According to rSCAN, trigonal PdNi2 [#164] (under biaxial strain of -0.75% in the (0001) plane) has a calculated band gap of 0.0 eV.
According to r²SCANh, trigonal Y2S2Te [#164] has a calculated band gap of 2.5 eV.
At the GGA-PBEsol level, monoclinic carbon tetraiodide [#15] (at p = 8 GPa) shows a calculated band gap of 0.5 eV.
At the r²SCAN level, trigonal PbGe14Si [#156] (at p = 2 GPa) shows a calculated band gap of 0.0 eV.